compound & symmetry & case & theory & result \\
\hline
BeCdHgS$_{3}$ & P3m1 & neutral missing mercury atom (v$_{Hg}$), cell size N$_{atoms}$ = 24 & TPSS & calculated width of the largest electronic gap close to E$_{F}$ 1.319 eV; calculated E$_{gap}$ (HOMO-LUMO) 0.000 eV \\
CoFeSb$_{2}$Ti$_{2}$ & I$\bar{4}$2d & neutral missing iron atom (v$_{Fe}$), cell size N$_{atoms}$ = 24 & r2SCAN & average outward displacement of the defect's nearest neighbors -0.020 Å; maximum change in position of a host atom 0.060 Å \\
CrRu$_{2}$Zn & P4/mmm & - & HSE06 & density of states N(E) averaged over approximately E$_{F}$ ± 0.2 eV 0.354 states/eV per atom; average v$_{F}$ 6.046 10⁵ m/s \\
HfS$_{6}$SnTi & P3m1 & neutral antisite tin on the titanium sublattice (Sn$_{Ti}$), cell size N$_{atoms}$ = 36 & DD-RSH-CAM & calculated width of the largest electronic gap close to E$_{F}$ 0.672 eV; calculated E$_{gap}$ (HOMO-LUMO) 0.672 eV \\